DFT results

monoclinic Ca₄In₃Ge₄ (space group C2/m); r²SCAN; ratio of the second-greatest to the greatest of the three principal plasma energies 0.91; share of sunlight that a flat surface absorbs 46 %; transmittance of daylight through a film 200 nm thick 0.00 %; plasmonic quality −ε1/ε2 at 555 nm 0.00; reflectance at 555 nm 52 %; contrast of the reflectance between polarisations at 555 nm 21 points
monoclinic LaMg₃Ir (space group P2₁/m); r²SCAN; ratio of the second-greatest to the greatest of the three principal plasma energies 0.78; share of sunlight that a flat surface absorbs 36 %; transmittance of daylight through a film 10 nm thick 26 %; plasmonic quality −ε1/ε2 at 633 nm 0.38; reflectance at 633 nm 62 %; contrast of the reflectance between polarisations at 633 nm 6 points
orthorhombic Sc₆Ni₂Cd (space group Immm); r²SCAN; ratio of the second-greatest to the greatest of the three principal plasma energies 1; share of sunlight that a flat surface absorbs 43 %; transmittance of daylight through a film 10 nm thick 31 %; plasmonic quality −ε1/ε2 at 250 nm 0.153; reflectance at 250 nm 36 %; contrast of the reflectance between polarisations at 250 nm 7 points
rhombohedral Th₄Ge₃S (space group R3̄m); r²SCAN; ratio of the second-greatest to the greatest of the three principal plasma energies 1; share of sunlight that a flat surface absorbs 55 %; transmittance of daylight through a film 10 nm thick 32 %; plasmonic quality −ε1/ε2 at 633 nm 0.00; reflectance at 633 nm 42 %; contrast of the reflectance between polarisations at 633 nm 0 points